DFT results

1. molybdenum in No. 229, P substituting for Mo at the (112) coherent twin boundary: PBEsol on r2SCAN geometries (remark: not checked against measurements) segregation energy at the site closest to the fault plane (negative = bound) -0.117 eV, segregation energy at the lowest-energy site near the fault (negative = bound) -0.394 eV
2. gas-phase reaction BBr3(thf) → BBr3 + THF, thf: tetrahydrofuran: a collision-limit estimate on ωB97M(2)//PBE0-D3(BJ) (remark: not checked against measurements) log10 of the upper limit to the high-pressure-limit rate constant (s⁻¹) at 200 °C 9.5, log10 of the upper limit to the high-pressure-limit rate constant (s⁻¹) at 300 °C 11.1, log10 of the upper limit to the high-pressure-limit rate constant (s⁻¹) at 400 °C 12.2
3. rhodium metal in No. 225, interstitial O paired with Al substituting for Rh, supercell with 108 lattice sites: RPBE on rescaled r2SCAN geometries (remark: not checked against measurements; the interaction reaches far, so further shells and periodic images may matter; only an order of magnitude, with no vibrational entropy) equilibrium log₁₀[c$_{pair}$/(c$_1$ c$_2$)] in dilute solution at 100 °C (c$_1$ and c$_2$ for unpaired atoms, all concentrations per host atom) 11.4, equilibrium log₁₀[c$_{pair}$/(c$_1$ c$_2$)] in dilute solution at 400 °C (c$_1$ and c$_2$ for unpaired atoms, all concentrations per host atom) 6.6
4. clean Ru(0001), reaction Ru(acac)2(CO)2 → Ru(acac)2(CO)* + CO* (Ru(acac)2(CO)2 = bis(acetylacetonato)dicarbonylruthenium), 1.57 nm² of surface per supercell: optB88-vdW//r2SCAN+rVV10 (remark: r2SCAN+rVV10 missed its lab check on barriers) transition-state energy relative to the separated reactants -2.87 eV
5. gas-phase reaction WOF4(py) → WOF4 + pyridine, py: pyridine: PBE0-D3(BJ) interatomic distance from tungsten to the nitrogen atom of the leaving ligand in the reactant 2.401 Å, Σ(Wiberg-Mayer bond orders) to the leaving ligand 0.24, relaxed bond stiffness (inverse compliance) of the bond being cleaved 91 N/m, Q$_{Bader}$(L), L = leaving ligand, reactant geometry 0.12 e, ΔE$_{elec}$ for dissociation into unrelaxed fragments 134 kJ/mol
6. Al in place of one N atom 0.8 Å below the N-terminated ε-TaN(10-11) surface, Al relaxes off the site: r2SCAN+rVV10 on rescaled rev-vdW-DF2 geometries (remark: the same calculation in rev-vdW-DF2 missed its lab check on pure metals) substitution energy (Al taken from solid Al, N returned to gaseous NH3 minus 3/2 H2) 1.37 eV, ΔE$_{seg}$ (this site minus the equivalent site at 4.8 Å depth) -7.14 eV
7. C in Fd-3m, extrinsic stacking fault on (111), repeated every 51 Å: HSE06 on r2SCAN geometries calculated band gap of the unfaulted crystal 5.296 eV
8. dissociation of adsorbed SiH$_3$F into SiH$_3$* and F* on Si-terminated t-MoSi$_2$(112) (tetragonal): RPBE//rev-vdW-DF2 E$_{TS}$ − E$_{IS}$, with the adsorbed reactant as initial state 0.85 eV, apparent activation energy relative to the gas-phase reactant 0.93 eV
9. (0001) surface of β-Si$_3$N$_4$ with 6.0 OH and 6.0 NH groups per square nanometre, reaction OH* + Hacac → acac* + H2O (Hacac = acetylacetone (enol)), 1.50 nm² supercell, gas pressure 10 Pa: transition-state theory on ωB97M-V//r2SCAN+rVV10 (remark: not checked against measurements; the slab has a lower form) Arrhenius activation energy for desorption of the gaseous product at 250 °C 0.33 eV, log10 of the desorption rate constant of the gaseous product in s⁻¹ at 250 °C 12.6
10. Si(nPr)Cl3 adsorbed on bare Cu2O(111), coverage 0.81 per nm², intact: r2SCAN+rVV10 (remark: at best metastable, as a reacted form is lower in r2SCAN+rVV10) Q$_{Bader}$(adsorbate), net 0.01 e, ΔE$_{vac}$ on adsorption -0.56 eV
11. substitutional Cl on the Al sublattice at the Σ3 (112)/[1-10] STGB in L1_2 Al$_3$Sc, one impurity atom per 1.64 nm²: RPBE (remark: not checked against measurements; the cut leaves faces that lie above the crystal's plain ones) effect of solute on work of separation, per solute atom, Rice-Wang (positive = cohesion-enhancing, negative = embrittling), ground-state solute site on either fracture surface -2.98 eV
12. SiH$_3$(NiPr$_2$) on NH-terminated TiN(111), with 1 ML NH in the next-layer N sites, 1.08 intact molecules per nm²: r2SCAN+rVV10 (remark: an idealized termination) slab deformation energy 0.01 eV, deformation energy of the adsorbate 0.00 eV, ΔE$_{int}$ of the deformed adsorbate and slab -0.65 eV, nonlocal dispersion contribution to the adsorption energy -0.49 eV